Calculated properties

We ran DFT (LDA) on an As dopant on a C site in hexagonal Ge$_{5}$C [P$\bar{6}$2m] (16.7% As) (remark: doubtful) and found that its density of states within about 0.4 eV of the Fermi energy is 0.125 states/eV per atom.
When an In dopant on a Si site (6-fold site) in monoclinic HfTiCSi [Pm] (1 in 8) is calculated with r²SCAN+SOC, the density of states within about 0.4 eV of the Fermi energy is 0.412 states/eV per atom.
When ε-hafnium dihydride is calculated with optB86b-vdW, the density of states within about 0.4 eV of the Fermi energy is 0.203 states/eV per atom.
When a Mn dopant on a Ti site in rhombohedral TiTaC$_{2}$ [R$\bar{3}$m] (1 in 7) is calculated with DFT-PBE, the density of states within about 0.4 eV of the Fermi energy is 0.318 states/eV per atom, the spin polarisation near the Fermi level is 0.08 %, the total spin moment per cell is 2.081 μB and the highest spin moment of any atom is 2.418 μB.
When an Y dopant on a Hf site (site 3 of 3) in monoclinic Hf$_{2}$TaNbC$_{4}$ [C2/m] (12.5% Y) is calculated with DFT-PBE, the density of states within about 0.4 eV of the Fermi energy is 0.288 states/eV per atom.
When a neutral Si vacancy defect (site 3 of 7) in monoclinic Si$_{7}$C [Cm] (32-atom cell) is calculated with GFN1-xTB (tight binding), the density of states within about 0.4 eV of the Fermi energy is 0.268 states/eV per atom.
When a neutral Al vacancy defect (next to 6 Al and 8 Ru) in tetragonal Ru$_{2}$Al$_{3}$ [I4/mmm] (45-atom cell) is calculated with DFT-PBEsol, the density of states within about 0.4 eV of the Fermi energy is 0.408 states/eV per atom.
We ran DFT (LDA) on monoclinic Ga$_{2}$AlN$_{2}$Sb [Cm] and found that its density of states within about 0.4 eV of the Fermi energy is 0.160 states/eV per atom.
When β-ZrSi [Cmcm] is calculated with DFT (LDA), the density of states within about 0.4 eV of the Fermi energy is 0.335 states/eV per atom.
When Te substituting for Sb in In2PSb [P3m1] (under +0.5% of biaxial strain in the (0001) plane, 1 in 9) is calculated with DFT-r2SCAN, the density of states within about 0.4 eV of the Fermi energy is 0.103 states/eV per atom.
We ran DFT-r2SCAN on monoclinic NbPS [C2/m] (remark: doubtful: the average over energy may be far from the value at the Fermi level itself, and can even change the other way) and found that its density of states within about 0.4 eV of the Fermi energy is 0.487 states/eV per atom.
We ran DFT-PBEsol on a N dopant on an O site in rhombohedral AuInO$_{2}$ [R$\bar{3}$m] (7.14% N) and found that its density of states within about 0.4 eV of the Fermi energy is 0.259 states/eV per atom.
When a neutral W vacancy defect (site 1 of 2) in trigonal NbW$_{2}$MoS$_{8}$ [P3m1] (36-atom cell) is calculated with GFN1-xTB (tight binding), the density of states within about 0.4 eV of the Fermi energy is 0.279 states/eV per atom.
When ZrTiH2 [Pm] is calculated with DFT-PBEsol, the density of states within about 0.4 eV of the Fermi energy is 0.640 states/eV per atom.
When orthorhombic Nb$_{2}$WMoSe$_{8}$ [Pmm2] is calculated with rev-vdW-DF2, the density of states within about 0.4 eV of the Fermi energy is 0.565 states/eV per atom.
When hexagonal ScTe (scandium monotelluride) [P6$_{3}$/mmc] is calculated with WC, the density of states within about 0.4 eV of the Fermi energy is 0.635 states/eV per atom.